| Crystal | Symmetry | Method | Result |
|---|---|---|---|
| orthorhombic La3Fe8B6 | Fmmm | DFT (r2SCAN) | net moment 0.0 μB/atom |
| monoclinic As2Te5 | C2/m | r²SCAN+rVV10 | plasma frequency 0.74 eV; rms Fermi velocity 3.83 ×10⁵ m/s; resistivity times mean free path 373 ×10⁻¹⁶ Ω m²; lowest plasma frequency 0.39 eV; highest plasma frequency 0.96 eV; resistivity times mean free path along best axis 240 ×10⁻¹⁶ Ω m² |
| rhombohedral C12H24INaO6 | R-3 | r²SCAN+rVV10 | quadrupole coupling size (O) 11.6 MHz; highest NQR line (O) 3.16 MHz; field gradient Vzz (I) -0.77 ×10²¹ V/m²; field gradient's asymmetry (I) 0.00; quadrupole coupling size (I) 12.8 MHz; highest NQR line (I) 3.83 MHz |
| orthorhombic ZrAlSi | Cmcm | DFT (r2SCAN) | reflectance (450 nm) 53 %; reflectance (550 nm) 54 %; reflectance (633 nm) 54 %; reflectance (650 nm) 53 % |
| tetragonal Sr8Sb4OF2 | I4/mmm | hybrid DFT (HSE06) | calculated band gap 1.5 eV |
| cubic Ba2InReO6 | Fm-3m | DFT (r2SCAN) | log moment slope with log volume 0.07; hydrostatic bulk modulus 162 GPa |
| monoclinic BiMo2S2 | P2_1/m | DFT (r2SCAN) | interband ε2 (0.5 eV) 10; interband ε2 (0.75 eV) 11; interband ε2 (1 eV) 12; interband ε2 (1.25 eV) 7.4; interband ε2 (1.5 eV) 8.2; interband ε2 (2 eV) 11 |
| tetragonal Sr2Cu6Ge2P3 | I4/mmm | DFT (r2SCAN) | interband ε2 (0.5 eV) 45; interband ε2 (0.75 eV) 24; interband ε2 (1 eV) 20; interband ε2 (1.25 eV) 13; interband ε2 (1.5 eV) 8.2; interband ε2 (2 eV) 11 |
| tetragonal Hf5CrSb2 | I4/mcm | DFT (r2SCAN) | nearest neighbours (Cr–Cr) 2.77 Å; nearest neighbours (Hf–Hf) 2.77 Å; nearest neighbours (Hf–Cr) 2.79 Å; nearest neighbours (Hf–Sb) 2.88 Å |
| La2MgNi3Ge4 | P-4m2 | DFT (r2SCAN) | absorption of a small sphere in water (400 to 700 nm) 16 μm²/μm³; absorption of a small sphere in water (700 to 1350 nm) 8.1 μm²/μm³ |
| trigonal RbTlSe | P3m1 | r²SCAN + SOC | r2SCAN gap with the coupling 1.54 eV |
| monoclinic CaPbInCl5 | C2/c | r²SCAN+rVV10 | volume 32 Å³/atom |
| triclinic C32H16Cl2N8Sn | P-1 | r²SCAN+rVV10 shifted to the HSE06 gap | refractive index at 589 nm (at 55° from c) 0.00; refractive index at 589 nm (at 33° from b) 0.38; refractive index at 589 nm (at 32° from a) 1.62 |
| Y4Rh3Ga | Pmm2 | DFT (r2SCAN) | plasma frequency 2.50 eV; rms Fermi velocity 2.69 ×10⁵ m/s; resistivity times mean free path 24.7 ×10⁻¹⁶ Ω m²; lowest plasma frequency 1.81 eV; highest plasma frequency 2.80 eV; resistivity times mean free path along best axis 20.0 ×10⁻¹⁶ Ω m² |
| tetragonal Pd2Ag6Au | P4_2/mnm | DFT (r2SCAN) | mean Bader charge (Pd) -0.16 e; mean Bader charge (Ag) 0.10 e; mean Bader charge (Au) -0.27 e |
| monoclinic NiPdAu2Bi6 | P2_1/c | r²SCAN+rVV10 | nearest neighbours (Ni–Bi) 2.63 Å; nearest neighbours (Pd–Bi) 2.80 Å; nearest neighbours (Au–Bi) 2.83 Å |
| orthorhombic Eu(TeO3)Br | Pnma | DFT (r2SCAN) | energy of formation -1.9 eV/atom |
| orthorhombic BaMgHF3 | Cmcm | DFT (r2SCAN) | nearest neighbours (Mg–H) 1.89 Å; nearest neighbours (Mg–F) 1.94 Å; nearest neighbours (Ba–F) 2.64 Å |
| HgVSbI6 | P312 | r²SCAN+U+rVV10 | net moment 0.3 μB/atom |
| Tl2Ca2US6 | C2/m | r²SCAN+rVV10 | mean Bader charge (Tl) 0.64 e; mean Bader charge (Ca) 1.51 e; mean Bader charge (U) 2.18 e; mean Bader charge (S) -1.08 e |
| MnPt6Al | P4/mmm | DFT (r2SCAN) | mean Bader basin volume (Mn) 9.6 Å³; mean Bader basin volume (Pt) 17.3 Å³; mean Bader basin volume (Al) 5.0 Å³ |
| orthorhombic LiSr4Ag3 | Pmm2 | DFT (r2SCAN) | permittivity at 633 nm (ε1) -9.2; permittivity at 633 nm (ε2) 6.2 |
| tetragonal Nb5W3 | P4/mmm | DFT (r2SCAN) | shear modulus 54.0 GPa; Young's modulus 150 GPa; Poisson ratio 0.39; density 12.3 g/cm³; hydrostatic bulk modulus 220 GPa; universal anisotropy index 1.1 |
| monoclinic K3Ba2US6 | C2/m | r²SCAN+rVV10 | electron density of states mass 11 m_e; effective density of conduction states at 300 K 9.3e+20 per cm³; distance to the next conduction band of its spin 0.03 eV; hole density of states mass 21 m_e; effective density of valence states at 300 K 2.4e+21 per cm³; distance to the next valence band of its spin 0.51 eV |